Simulation summary

| crystal | case | method | result |
|---|---|---|---|
| ZB Zn0.67Mg0.33O containing silicon dopants on 4.17% of cation sites and compensating cation vacancies at a site fraction of 4.17% | zero stress, one Zn28Mg16Si2O48 special quasirandom structure (SQS) | r²SCAN+rVV10 | Bader charge of Zn (average) 1.27 e; Bader charge of Mg (average) 1.73 e; Bader charge of Si (average) 3.30 e; Bader charge of O (average) -1.46 e |
| the fifth intermediate in the aqueous cleavage of the Si-N bond of SiF3-NHSiF3 (a cluster model of silicon nitride) by water (helped by H3PO4) | 3 further explicit waters, etchant at 1 mol/L, associative path; at this point: adduct | B3LYP-D4/C-PCM | length of the Si–N bond to the leaving group 2.079 Å; Si–O bond distance (new bond) 1.630 Å; ∠(new ligand–central atom–leaving group) 87 deg |